Calculated properties

According to r2SCAN meta-GGA, tetragonal LaNiPdGe₂ in I4̄m2, #119 has a density of states at the Fermi level of 0.63 per eV per atom.
At the r2SCAN meta-GGA level, orthorhombic TiV₂P in Cmcm, #63 shows a density of states at the Fermi level of 0.51 per eV per atom.
At the r2SCAN meta-GGA level, rhombohedral SrLaSn₆ in R3̄m, #166 shows a density of states at the Fermi level of 0.52 per eV per atom.
At the r2SCAN meta-GGA level, tetragonal Ca₄CuZn in P4/mmm, #123 shows a density of states at the Fermi level of 0.74 per eV per atom.
According to r2SCAN meta-GGA, monoclinic CuTiTe₂ in P2₁/m, #11 has a density of states at the Fermi level of 0.19 per eV per atom.
At the r2SCAN meta-GGA level, trigonal Sc₃CSbN in P3̄m1, #164 shows a density of states at the Fermi level of 0.24 per eV per atom.
According to r2SCAN meta-GGA, rhombohedral ThRhH₆ in R3̄m, #166 has a density of states at the Fermi level of 0.25 per eV per atom.
According to r2SCAN meta-GGA, orthorhombic Zr₂VCo₂ in Immm, #71 has a density of states at the Fermi level of 0.90 per eV per atom.